Relaxed structures from a DFT study of these cases:
- a 2-atom Rh cluster on α-cristobalite SiO2(101) with 4.9 NH2 per nm²
- a single Rh adatom on α-cristobalite SiO2(101) with 4.9 NH2 per nm²
- a 3-atom Rh cluster on α-cristobalite SiO2(101) with 4.9 NH2 per nm²
- a 4-atom Rh cluster on α-cristobalite SiO2(101) with 4.9 NH2 per nm²
- a 5-atom Rh cluster on α-cristobalite SiO2(101) with 4.9 NH2 per nm²
- a 6-atom Rh cluster on α-cristobalite SiO2(101) with 4.9 NH2 per nm²

They can include metastable forms and reference structures, such as a clean host or a free molecule. Learned potentials proposed many of the starting structures, and made any amorphous part.

A slab (H24N8O56Rh5Si32, net moment 3 μB), relaxed in r2SCAN+rVV10 with the first 40 atoms held:
125
Lattice="12.8567 0 0 -2.0524 12.6918 0 0 0 27.6" pbc="T T F"
H 7.08 2.814 2
H 3.353 5.987 2
H -0.375 9.16 2
H 8.755 12.333 2
H 1.73 0.184 2.474
H 10.859 3.357 2.474
H 7.132 6.53 2.474
H 3.405 9.703 2.474
O 5.86 1.102 3.332
O 2.133 4.275 3.332
O 11.262 7.448 3.332
O 7.535 10.621 3.332
Si 6.589 2.542 3.355
Si 2.862 5.715 3.355
Si -0.866 8.888 3.355
Si 8.264 12.061 3.355
Si 2.254 0.294 3.843
O 9.267 0.518 3.774
Si 11.383 3.467 3.843
O 5.539 3.691 3.774
Si 7.656 6.64 3.843
O 1.812 6.864 3.774
Si 3.929 9.813 3.843
O 10.941 10.037 3.774
O 0 2.816 3.898
O 9.129 5.989 3.898
O 5.402 9.162 3.898
O 1.675 12.335 3.898
Si 5.232 0.017 4.345
O 2.383 1.84 4.29
Si 1.505 3.19 4.345
O 11.512 5.013 4.29
Si 10.634 6.363 4.345
O 7.785 8.186 4.29
Si 6.907 9.536 4.345
O 4.058 11.359 4.29
O 7.806 2.578 4.414
O 4.078 5.75 4.414
O 0.351 8.923 4.414
O 9.48 12.096 4.414
Si 9.103 1.715 4.844
Si 5.379 4.888 4.848
Si 1.648 8.069 4.842
O 10.405 2.675 4.868
O 6.679 5.848 4.87
O 2.954 9.018 4.869
Si 10.781 11.236 4.855
O -0.776 12.199 4.86
O 5.282 0.679 5.81
O 1.569 3.843 5.821
O 10.599 6.975 5.842
O 6.896 10.221 5.804
O 8.902 1.113 6.333
O 5.225 4.258 6.334
O 1.429 7.494 6.337
O 10.636 10.651 6.346
Si 4.792 0.355 7.303
O 0.273 2.109 7.272
Si 1.047 3.519 7.307
O 5.817 8.448 7.344
O 2.053 11.586 7.318
Si 10.181 6.803 7.395
Si 6.565 9.896 7.354
O 9.509 5.328 7.578
O 3.624 7.008 7.71
O 11.055 0.59 7.809
Si 9.586 1.245 7.79
O 3.714 1.464 7.757
Si 5.839 4.398 7.822
O 0.005 4.648 7.785
Si 2.127 7.608 7.786
Si -1.602 10.817 7.834
O 7.337 3.796 7.938
O 9.183 7.919 7.922
O -0.106 10.176 7.896
O 5.441 10.96 7.897
O 9.74 2.802 8.212
O 5.936 5.947 8.248
Si 5.12 7.33 8.246
O 7.886 10.02 8.215
O -1.418 12.386 8.23
O 6.065 0.439 8.292
Si 12.552 0.999 8.296
O 11.549 6.864 8.274
O 2.236 9.132 8.32
O 2.278 3.538 8.352
Si 8.844 4.137 8.405
Si 1.405 10.526 8.354
Si 3.556 2.666 8.833
Si -0.133 5.898 8.792
O 1.253 6.745 8.842
Si 5.267 12.253 8.83
O 8.627 0.509 8.874
O 4.892 3.586 8.854
O 10.315 10.13 8.913
Si 8.993 9.082 9.138
N -0.226 1.638 9.889
N 5.072 7.878 9.896
N 1.624 11.184 9.925
H 12.068 2.468 10.042
N 8.868 4.483 10.133
H 4.526 8.721 10.064
H 1.377 12.162 10.056
H 10.309 7.138 10.197
N -0.586 5.278 10.332
N 3.304 2.03 10.394
H 9.842 4.599 10.431
N 10.159 8.119 10.416
H 11.058 8.59 10.499
H 3.857 11.456 10.473
N 4.812 11.836 10.479
H 12.435 0.978 10.632
H 2.333 1.886 10.648
H 4.79 7.172 10.572
Rh 7.055 8.389 10.574
H 8.509 3.679 10.651
H 0.054 4.597 10.723
H 1.274 10.649 10.708
H -0.801 5.954 11.055
Rh 7.984 6.199 11.084
Rh 8.577 10.45 11.09
H 4.764 12.681 11.051
H 3.815 2.431 11.165
Rh 6.23 10.589 11.41
Rh 9.038 8.206 12.022

A slab (H24N8O56Rh5Si32, net moment 1 μB), relaxed in r2SCAN+rVV10 with the first 40 atoms held:
125
Lattice="12.8567 0 0 -2.0524 12.6918 0 0 0 27.6" pbc="T T F"
H 7.08 2.814 2
H 3.353 5.987 2
H -0.375 9.16 2
H 8.755 12.333 2
H 1.73 0.184 2.474
H 10.859 3.357 2.474
H 7.132 6.53 2.474
H 3.405 9.703 2.474
O 5.86 1.102 3.332
O 2.133 4.275 3.332
O 11.262 7.448 3.332
O 7.535 10.621 3.332
Si 6.589 2.542 3.355
Si 2.862 5.715 3.355
Si -0.866 8.888 3.355
Si 8.264 12.061 3.355
Si 2.254 0.294 3.843
O 9.267 0.518 3.774
Si 11.383 3.467 3.843
O 5.539 3.691 3.774
Si 7.656 6.64 3.843
O 1.812 6.864 3.774
Si 3.929 9.813 3.843
O 10.941 10.037 3.774
O 0 2.816 3.898
O 9.129 5.989 3.898
O 5.402 9.162 3.898
O 1.675 12.335 3.898
Si 5.232 0.017 4.345
O 2.383 1.84 4.29
Si 1.505 3.19 4.345
O 11.512 5.013 4.29
Si 10.634 6.363 4.345
O 7.785 8.186 4.29
Si 6.907 9.536 4.345
O 4.058 11.359 4.29
O 7.806 2.578 4.414
O 4.078 5.75 4.414
O 0.351 8.923 4.414
O 9.48 12.096 4.414
Si 9.107 1.726 4.84
Si 5.373 4.892 4.845
Si 10.773 11.239 4.844
O 10.412 2.677 4.866
O 6.685 5.836 4.861
Si 1.656 8.063 4.855
O 2.945 9.037 4.864
O -0.77 12.184 4.872
O 5.292 0.648 5.83
O 1.572 3.84 5.819
O 10.706 7.017 5.82
O 6.846 10.105 5.862
O 8.946 1.158 6.342
O 5.153 4.254 6.309
O 10.509 10.686 6.342
O 1.512 7.481 6.355
Si 4.762 0.382 7.319
O 0.412 2.074 7.339
Si 1.086 3.544 7.321
O 9.423 5.266 7.253
Si 10.178 6.689 7.304
Si 6.403 9.83 7.408
O 2.012 11.615 7.37
O 5.744 8.407 7.628
O 3.68 1.503 7.721
O 7.34 3.704 7.703
Si 5.874 4.406 7.749
O -0.208 10.169 7.747
Si 9.617 1.332 7.8
O -0.013 4.64 7.754
Si 2.175 7.598 7.836
O 9.12 7.822 7.755
Si -1.692 10.798 7.809
O 11.09 0.689 7.861
O 3.684 7.136 7.913
O 5.416 11.047 7.88
O 6.087 5.932 8.167
O 9.741 2.871 8.286
O 2.335 3.631 8.348
Si 8.784 4.179 8.264
O 2.088 9.16 8.325
O 7.766 10.05 8.291
Si 1.256 10.543 8.292
O 5.988 0.449 8.376
Si 12.591 1.039 8.375
O 11.403 6.713 8.359
O -1.537 12.31 8.355
O 8.65 0.553 8.833
Si 3.595 2.711 8.808
O 4.965 3.57 8.815
Si -0.15 5.858 8.822
O 1.204 6.739 8.823
Si 5.163 7.211 8.759
Si 8.931 9.06 8.763
Si 5.265 12.336 8.824
O 10.293 9.942 8.872
N 8.748 4.851 9.848
H 3.428 5.729 9.824
N -0.112 1.702 9.938
N 1.173 11.093 9.944
H 7.981 5.502 9.999
H -0.274 2.697 10.065
N 4.31 6.142 10.12
H 1.528 12.022 10.153
N 8.572 8.361 10.327
N 3.366 2.051 10.366
N -0.389 5.249 10.398
H 0.269 11.01 10.397
H 4.904 5.404 10.483
H 9.082 7.489 10.467
N 5.071 11.992 10.528
H 2.4 1.857 10.607
H 8.749 4.181 10.605
Rh 6.411 8.025 10.577
Rh 2.494 9.431 10.625
H 12.381 1.19 10.727
H 11.514 5.215 10.731
Rh 4.872 9.878 10.872
H 4.185 12.29 10.924
H 3.828 2.507 11.139
H 0.231 5.574 11.125
H 8.787 8.966 11.115
H 5.812 12.377 11.103
Rh 4.058 7.675 11.484
Rh 3.481 9.647 12.85

A slab (H24N8O56Rh5Si32, net moment 3 μB), relaxed in PBEsol with the first 40 atoms held:
125
Lattice="12.8567 0 0 -2.0524 12.6918 0 0 0 27.6" pbc="T T F"
H 7.08 2.814 2
H 3.353 5.987 2
H -0.375 9.16 2
H 8.755 12.333 2
H 1.73 0.184 2.474
H 10.859 3.357 2.474
H 7.132 6.53 2.474
H 3.405 9.703 2.474
O 5.86 1.102 3.332
O 2.133 4.275 3.332
O 11.262 7.448 3.332
O 7.535 10.621 3.332
Si 6.589 2.542 3.355
Si 2.862 5.715 3.355
Si -0.866 8.888 3.355
Si 8.264 12.061 3.355
Si 2.254 0.294 3.843
O 9.267 0.518 3.774
Si 11.383 3.467 3.843
O 5.539 3.691 3.774
Si 7.656 6.64 3.843
O 1.812 6.864 3.774
Si 3.929 9.813 3.843
O 10.941 10.037 3.774
O 0 2.816 3.898
O 9.129 5.989 3.898
O 5.402 9.162 3.898
O 1.675 12.335 3.898
Si 5.232 0.017 4.345
O 2.383 1.84 4.29
Si 1.505 3.19 4.345
O 11.512 5.013 4.29
Si 10.634 6.363 4.345
O 7.785 8.186 4.29
Si 6.907 9.536 4.345
O 4.058 11.359 4.29
O 7.806 2.578 4.414
O 4.078 5.75 4.414
O 0.351 8.923 4.414
O 9.48 12.096 4.414
Si 9.106 1.715 4.859
O 10.411 2.677 4.884
Si 5.381 4.886 4.861
O 6.685 5.848 4.887
Si 1.651 8.069 4.856
O 2.961 9.019 4.885
Si 10.784 11.236 4.867
O -0.769 12.201 4.876
O 5.289 0.676 5.819
O 1.565 3.843 5.829
O 6.893 10.211 5.816
O 10.589 6.969 5.857
O 8.902 1.128 6.362
O 5.22 4.26 6.358
O 1.421 7.515 6.366
O 10.644 10.663 6.372
Si 4.771 0.376 7.314
O 0.216 2.145 7.304
Si 1.018 3.547 7.319
O 2.017 11.608 7.341
Si 10.14 6.828 7.414
O 5.769 8.473 7.386
Si 6.532 9.919 7.374
O 9.445 5.359 7.607
O 3.684 1.506 7.723
Si 9.556 1.274 7.841
O -0.018 4.702 7.766
O 3.593 7.016 7.784
Si 2.099 7.64 7.834
O 11.025 0.605 7.899
Si 5.805 4.409 7.865
O 9.156 7.975 7.923
Si -1.623 10.857 7.879
O 5.401 11.009 7.87
O 7.301 3.792 8.021
O -0.131 10.199 7.994
O 6.023 0.474 8.336
O 9.719 2.835 8.27
O 5.918 5.963 8.288
O 11.496 6.888 8.328
Si 5.096 7.349 8.308
O 7.844 10.065 8.258
O -1.423 12.432 8.266
Si 12.53 1.038 8.358
O 2.236 3.568 8.389
O 2.223 9.164 8.382
Si 1.391 10.567 8.42
Si 8.809 4.169 8.47
Si 3.513 2.669 8.846
Si -0.169 5.919 8.82
O 8.583 0.543 8.928
O 4.844 3.607 8.904
O 1.21 6.787 8.897
Si 5.23 12.267 8.862
O 10.265 10.196 8.96
Si 8.955 9.12 9.171
N -0.204 1.681 9.955
N 5.071 7.865 9.976
N 1.662 11.248 9.982
H 12.11 2.538 10.101
H 1.422 12.245 10.097
N 8.881 4.52 10.205
H 10.272 7.187 10.203
H 4.549 8.731 10.179
N 3.226 1.964 10.382
N -0.619 5.261 10.354
N 10.124 8.178 10.435
H 9.881 4.632 10.461
H 11.025 8.666 10.513
H 3.756 11.455 10.459
N 4.74 11.813 10.499
H 2.224 1.852 10.582
H 4.789 7.14 10.646
Rh 7.029 8.375 10.602
H 12.415 1.021 10.7
H 8.534 3.708 10.738
H 0.068 4.619 10.759
H 1.292 10.728 10.779
H -0.874 5.941 11.075
Rh 8.027 6.221 11.121
Rh 8.5 10.456 11.149
H 4.699 12.651 11.1
H 3.703 2.372 11.185
Rh 6.15 10.571 11.373
Rh 9.016 8.241 12.038

A slab (H24N8O56Rh5Si32, net moment 3 μB), relaxed in rev-vdW-DF2 with the first 40 atoms held:
125
Lattice="12.8567 0 0 -2.0524 12.6918 0 0 0 27.6" pbc="T T F"
H 7.08 2.814 2
H 3.353 5.987 2
H -0.375 9.16 2
H 8.755 12.333 2
H 1.73 0.184 2.474
H 10.859 3.357 2.474
H 7.132 6.53 2.474
H 3.405 9.703 2.474
O 5.86 1.102 3.332
O 2.133 4.275 3.332
O 11.262 7.448 3.332
O 7.535 10.621 3.332
Si 6.589 2.542 3.355
Si 2.862 5.715 3.355
Si -0.866 8.888 3.355
Si 8.264 12.061 3.355
Si 2.254 0.294 3.843
O 9.267 0.518 3.774
Si 11.383 3.467 3.843
O 5.539 3.691 3.774
Si 7.656 6.64 3.843
O 1.812 6.864 3.774
Si 3.929 9.813 3.843
O 10.941 10.037 3.774
O 0 2.816 3.898
O 9.129 5.989 3.898
O 5.402 9.162 3.898
O 1.675 12.335 3.898
Si 5.232 0.017 4.345
O 2.383 1.84 4.29
Si 1.505 3.19 4.345
O 11.512 5.013 4.29
Si 10.634 6.363 4.345
O 7.785 8.186 4.29
Si 6.907 9.536 4.345
O 4.058 11.359 4.29
O 7.806 2.578 4.414
O 4.078 5.75 4.414
O 0.351 8.923 4.414
O 9.48 12.096 4.414
Si 9.104 1.712 4.863
O 10.413 2.676 4.894
Si 5.379 4.883 4.866
O 6.686 5.848 4.897
Si 1.649 8.065 4.86
O 2.962 9.019 4.895
Si 10.782 11.232 4.873
O -0.768 12.2 4.887
O 5.281 0.684 5.821
O 1.571 3.848 5.832
O 6.902 10.223 5.817
O 10.594 6.982 5.856
O 8.89 1.1 6.358
O 5.213 4.238 6.357
O 1.414 7.484 6.361
O 10.627 10.632 6.369
Si 4.774 0.367 7.32
O 0.26 2.102 7.293
Si 1.03 3.526 7.322
O 2.044 11.582 7.343
Si 10.155 6.812 7.416
O 5.803 8.446 7.362
Si 6.549 9.906 7.375
O 9.481 5.326 7.594
O 3.622 6.962 7.731
O 11.056 0.55 7.836
Si 9.587 1.231 7.822
O 3.676 1.478 7.759
O -0.035 4.658 7.781
Si 2.126 7.591 7.817
Si 5.836 4.378 7.854
O 9.146 7.933 7.948
O -0.104 10.132 7.926
Si -1.6 10.8 7.865
O 5.401 10.973 7.898
O 7.333 3.747 7.972
O 9.769 2.796 8.246
O 6.041 0.473 8.333
Si 12.556 0.983 8.331
O 5.968 5.937 8.273
O 11.521 6.879 8.323
Si 5.121 7.314 8.274
O 7.857 10.053 8.273
O -1.387 12.377 8.256
O 2.25 3.566 8.396
Si 8.842 4.124 8.442
O 2.267 9.121 8.361
Si 1.408 10.513 8.394
Si -0.157 5.892 8.825
O 8.618 0.51 8.924
Si 3.527 2.667 8.868
O 4.877 3.585 8.906
O 1.243 6.738 8.89
Si 5.242 12.259 8.863
O 10.307 10.134 8.963
Si 8.968 9.096 9.19
N -0.226 1.612 9.939
N 5.058 7.849 9.942
N 1.623 11.171 9.977
H 12.046 2.435 10.103
H 4.499 8.696 10.111
H 1.358 12.153 10.115
N 8.871 4.461 10.186
H 10.281 7.13 10.236
N 3.263 2 10.426
N -0.604 5.245 10.368
H 9.859 4.57 10.477
N 10.134 8.118 10.468
H 3.805 11.443 10.5
N 4.773 11.825 10.517
H 4.758 7.126 10.606
Rh 7.029 8.362 10.639
H 11.042 8.592 10.554
H 12.433 0.927 10.673
H 2.277 1.866 10.668
H 8.512 3.641 10.698
H 0.051 4.559 10.748
H 1.269 10.619 10.759
H -0.811 5.922 11.105
Rh 7.976 6.163 11.148
H 4.717 12.676 11.098
H 3.773 2.4 11.21
Rh 8.545 10.434 11.205
Rh 6.179 10.575 11.457
Rh 9.025 8.181 12.094

A slab (H24N8O56Rh5Si32, net moment 1 μB), relaxed in PBEsol with the first 40 atoms held:
125
Lattice="12.8567 0 0 -2.0524 12.6918 0 0 0 27.6" pbc="T T F"
H 7.08 2.814 2
H 3.353 5.987 2
H -0.375 9.16 2
H 8.755 12.333 2
H 1.73 0.184 2.474
H 10.859 3.357 2.474
H 7.132 6.53 2.474
H 3.405 9.703 2.474
O 5.86 1.102 3.332
O 2.133 4.275 3.332
O 11.262 7.448 3.332
O 7.535 10.621 3.332
Si 6.589 2.542 3.355
Si 2.862 5.715 3.355
Si -0.866 8.888 3.355
Si 8.264 12.061 3.355
Si 2.254 0.294 3.843
O 9.267 0.518 3.774
Si 11.383 3.467 3.843
O 5.539 3.691 3.774
Si 7.656 6.64 3.843
O 1.812 6.864 3.774
Si 3.929 9.813 3.843
O 10.941 10.037 3.774
O 0 2.816 3.898
O 9.129 5.989 3.898
O 5.402 9.162 3.898
O 1.675 12.335 3.898
Si 5.232 0.017 4.345
O 2.383 1.84 4.29
Si 1.505 3.19 4.345
O 11.512 5.013 4.29
Si 10.634 6.363 4.345
O 7.785 8.186 4.29
Si 6.907 9.536 4.345
O 4.058 11.359 4.29
O 7.806 2.578 4.414
O 4.078 5.75 4.414
O 0.351 8.923 4.414
O 9.48 12.096 4.414
Si 9.111 1.726 4.853
O 10.419 2.679 4.882
Si 5.375 4.891 4.859
O 6.691 5.837 4.878
Si 1.658 8.062 4.869
O 2.951 9.036 4.88
Si 10.776 11.239 4.858
O -0.764 12.185 4.887
O 5.3 0.635 5.843
O 1.576 3.834 5.828
O 10.703 7.01 5.833
O 6.839 10.087 5.878
O 5.142 4.274 6.339
O 8.953 1.174 6.37
O 1.505 7.496 6.384
O 10.507 10.705 6.371
Si 4.74 0.389 7.333
Si 1.062 3.548 7.328
O 9.374 5.279 7.276
Si 10.151 6.697 7.318
O 0.379 2.077 7.36
Si 6.381 9.834 7.431
O 1.968 11.627 7.395
O 3.659 1.537 7.689
O -0.045 4.66 7.723
O 9.095 7.849 7.749
O 5.705 8.417 7.682
O 7.303 3.703 7.768
Si 5.84 4.429 7.799
O -0.233 10.171 7.819
Si 9.591 1.362 7.85
Si 2.15 7.602 7.883
Si -1.717 10.819 7.857
O 5.395 11.077 7.867
O 11.063 0.706 7.961
O 3.659 7.125 7.975
O 6.071 5.955 8.236
Si 8.747 4.208 8.32
O 7.743 10.075 8.323
O 5.943 0.458 8.425
Si 12.577 1.068 8.444
O 9.72 2.904 8.352
O 2.295 3.649 8.383
O 11.364 6.718 8.399
O 2.067 9.169 8.391
Si 1.236 10.565 8.356
O -1.552 12.329 8.425
Si 3.557 2.706 8.824
Si -0.186 5.844 8.835
Si 5.134 7.236 8.844
Si 8.901 9.065 8.792
O 8.605 0.588 8.877
O 4.919 3.59 8.869
O 1.166 6.74 8.868
O 10.261 9.961 8.923
Si 5.233 12.341 8.853
N 8.712 4.913 9.899
H 3.389 5.747 9.875
N -0.072 1.758 9.997
H 7.916 5.556 10.012
N 1.188 11.116 10.018
H -0.232 2.77 10.104
N 4.282 6.145 10.192
H 1.502 12.078 10.204
N 3.284 1.977 10.353
N -0.436 5.163 10.391
H 9.061 7.423 10.443
N 8.575 8.328 10.358
H 2.283 1.827 10.54
H 0.287 10.998 10.494
H 4.873 5.39 10.552
Rh 6.458 8.055 10.617
Rh 2.521 9.501 10.604
N 5.068 11.974 10.562
H 8.685 4.24 10.667
H 11.445 5.144 10.694
H 12.4 1.26 10.799
Rh 4.917 9.882 10.846
H 4.165 12.232 10.979
H 0.162 5.506 11.143
H 5.813 12.38 11.136
H 3.726 2.41 11.162
H 8.851 8.907 11.16
Rh 4.09 7.712 11.485
Rh 3.516 9.663 12.816

A slab (H24N8O56Rh5Si32, net moment 1 μB), relaxed in rev-vdW-DF2 with the first 40 atoms held:
125
Lattice="12.8567 0 0 -2.0524 12.6918 0 0 0 27.6" pbc="T T F"
H 7.08 2.814 2
H 3.353 5.987 2
H -0.375 9.16 2
H 8.755 12.333 2
H 1.73 0.184 2.474
H 10.859 3.357 2.474
H 7.132 6.53 2.474
H 3.405 9.703 2.474
O 5.86 1.102 3.332
O 2.133 4.275 3.332
O 11.262 7.448 3.332
O 7.535 10.621 3.332
Si 6.589 2.542 3.355
Si 2.862 5.715 3.355
Si -0.866 8.888 3.355
Si 8.264 12.061 3.355
Si 2.254 0.294 3.843
O 9.267 0.518 3.774
Si 11.383 3.467 3.843
O 5.539 3.691 3.774
Si 7.656 6.64 3.843
O 1.812 6.864 3.774
Si 3.929 9.813 3.843
O 10.941 10.037 3.774
O 0 2.816 3.898
O 9.129 5.989 3.898
O 5.402 9.162 3.898
O 1.675 12.335 3.898
Si 5.232 0.017 4.345
O 2.383 1.84 4.29
Si 1.505 3.19 4.345
O 11.512 5.013 4.29
Si 10.634 6.363 4.345
O 7.785 8.186 4.29
Si 6.907 9.536 4.345
O 4.058 11.359 4.29
O 7.806 2.578 4.414
O 4.078 5.75 4.414
O 0.351 8.923 4.414
O 9.48 12.096 4.414
Si 9.108 1.722 4.858
O 10.42 2.678 4.892
Si 5.374 4.889 4.865
O 6.692 5.837 4.887
Si 1.657 8.059 4.873
O 2.952 9.037 4.89
Si 10.774 11.236 4.862
O -0.763 12.185 4.898
O 5.297 0.654 5.84
O 1.572 3.844 5.83
O 10.704 7.02 5.833
O 6.844 10.104 5.877
O 5.144 4.252 6.34
O 8.938 1.139 6.366
O 1.5 7.469 6.38
O 10.497 10.676 6.366
Si 4.744 0.384 7.331
Si 1.067 3.549 7.337
O 9.408 5.259 7.279
Si 10.16 6.695 7.322
O 0.393 2.069 7.359
Si 6.386 9.828 7.429
O 1.995 11.605 7.374
O 3.641 1.505 7.719
O 7.338 3.667 7.743
O 5.735 8.393 7.663
Si 9.615 1.31 7.834
Si 5.87 4.39 7.792
O -0.049 4.65 7.756
O 9.084 7.832 7.761
O -0.21 10.122 7.772
Si -1.691 10.784 7.838
O 11.088 0.641 7.902
O 3.683 7.089 7.945
Si 2.173 7.58 7.87
O 5.375 11.047 7.889
O 6.105 5.915 8.24
O 9.766 2.858 8.322
Si 8.786 4.162 8.307
O 7.745 10.073 8.335
Si 1.255 10.532 8.323
O 5.956 0.462 8.418
Si 12.593 1.026 8.416
O 2.309 3.648 8.388
O 11.377 6.736 8.402
O 2.115 9.153 8.369
O -1.503 12.301 8.391
Si 3.565 2.698 8.839
Si 5.158 7.2 8.823
Si 8.91 9.062 8.798
O 8.636 0.545 8.882
O 4.95 3.551 8.866
Si -0.178 5.855 8.856
O 1.19 6.733 8.874
O 10.284 9.941 8.92
Si 5.237 12.33 8.861
N 8.755 4.831 9.904
H 3.397 5.715 9.89
N -0.107 1.69 9.989
N 1.164 11.088 9.985
H -0.287 2.691 10.12
H 7.974 5.48 10.056
N 4.288 6.127 10.192
H 1.504 12.035 10.192
N 3.319 2.001 10.391
N -0.427 5.211 10.429
N 8.569 8.342 10.37
H 0.245 10.998 10.43
H 9.084 7.458 10.493
H 2.335 1.822 10.616
H 4.883 5.378 10.559
Rh 6.419 8.019 10.644
N 5.041 11.977 10.576
H 8.751 4.146 10.66
H 11.462 5.181 10.75
Rh 2.465 9.431 10.667
H 12.379 1.163 10.778
Rh 4.861 9.863 10.933
H 4.145 12.281 10.971
H 3.781 2.446 11.182
H 0.187 5.544 11.17
H 8.809 8.946 11.164
H 5.787 12.375 11.154
Rh 4.055 7.659 11.564
Rh 3.444 9.633 12.911

A slab (H24N8O56Rh6Si32, net moment 8 μB), relaxed in r2SCAN+rVV10 with the first 40 atoms held:
126
Lattice="12.8567 0 0 -2.0524 12.6918 0 0 0 27.6" pbc="T T F"
H 7.08 2.814 2
H 3.353 5.987 2
H -0.375 9.16 2
H 8.755 12.333 2
H 1.73 0.184 2.474
H 10.859 3.357 2.474
H 7.132 6.53 2.474
H 3.405 9.703 2.474
O 5.86 1.102 3.332
O 2.133 4.275 3.332
O 11.262 7.448 3.332
O 7.535 10.621 3.332
Si 6.589 2.542 3.355
Si 2.862 5.715 3.355
Si -0.866 8.888 3.355
Si 8.264 12.061 3.355
Si 2.254 0.294 3.843
O 9.267 0.518 3.774
Si 11.383 3.467 3.843
O 5.539 3.691 3.774
Si 7.656 6.64 3.843
O 1.812 6.864 3.774
Si 3.929 9.813 3.843
O 10.941 10.037 3.774
O 0 2.816 3.898
O 9.129 5.989 3.898
O 5.402 9.162 3.898
O 1.675 12.335 3.898
Si 5.232 0.017 4.345
O 2.383 1.84 4.29
Si 1.505 3.19 4.345
O 11.512 5.013 4.29
Si 10.634 6.363 4.345
O 7.785 8.186 4.29
Si 6.907 9.536 4.345
O 4.058 11.359 4.29
O 7.806 2.578 4.414
O 4.078 5.75 4.414
O 0.351 8.923 4.414
O 9.48 12.096 4.414
Si 9.104 1.723 4.838
Si 5.376 4.891 4.845
Si 10.778 11.24 4.84
O 10.409 2.674 4.865
O 6.679 5.847 4.864
Si 1.653 8.064 4.857
O 2.952 9.024 4.862
O -0.774 12.192 4.865
O 5.258 0.668 5.82
O 1.537 3.799 5.839
O 10.672 6.982 5.833
O 6.901 10.162 5.843
O 8.902 1.135 6.324
O 5.169 4.293 6.328
O 10.562 10.647 6.32
O 1.512 7.487 6.362
Si 4.716 0.371 7.305
Si 0.979 3.551 7.331
O 9.319 5.302 7.328
Si 10.105 6.713 7.317
O 1.974 11.606 7.313
O 0.254 2.108 7.386
O 5.671 8.444 7.392
Si 6.408 9.879 7.352
O 3.645 1.492 7.746
O -0.065 4.722 7.696
O 9.073 7.885 7.712
O 11.001 0.627 7.835
Si 9.537 1.3 7.799
Si 5.79 4.407 7.815
O -0.138 10.135 7.767
Si -1.617 10.769 7.781
O 5.358 11.012 7.848
O 7.269 3.759 7.863
Si 2.089 7.617 7.873
O 3.569 6.984 8.011
O 9.699 2.849 8.231
O -1.495 12.322 8.227
O 5.952 0.454 8.339
Si 12.5 0.955 8.343
Si 8.768 4.169 8.342
O 5.922 5.947 8.287
O 2.198 9.164 8.34
Si 1.33 10.529 8.338
O 2.207 3.612 8.386
O 11.316 6.738 8.384
Si 5.101 7.339 8.428
O 7.656 9.935 8.375
O 8.527 0.566 8.812
Si 3.47 2.697 8.816
O 4.813 3.607 8.824
Si -0.237 5.878 8.829
Si 8.954 9.083 8.806
O 10.318 9.937 8.804
Si 5.19 12.297 8.815
O 1.086 6.815 8.856
N 1.368 11.195 9.907
N 12.478 1.409 10.016
N 8.893 4.724 9.955
N 5.377 7.915 10.005
H 0.881 12.077 10.027
H 12.129 2.343 10.222
H 8.27 5.474 10.225
H 5.443 8.9 10.227
N 3.109 2.026 10.347
N -0.472 5.203 10.369
N 8.751 8.431 10.4
H 0.525 1.312 10.473
N 4.938 11.795 10.459
H 9.407 7.696 10.65
H 7.799 8.118 10.59
H 4.215 11.089 10.57
H 8.872 4.004 10.667
H 11.426 5.058 10.66
H 1.114 10.584 10.672
H 3.834 1.48 10.792
H 5.078 7.393 10.815
H 2.714 2.656 11.032
H 0.101 5.503 11.141
H 4.692 12.565 11.078
Rh 9.098 12.645 11.078
Rh 6.868 11.398 11.411
Rh 9.014 10.16 11.71
Rh 9.662 0.383 13.111
Rh 9.727 11.822 13.401
Rh 7.516 10.593 13.731
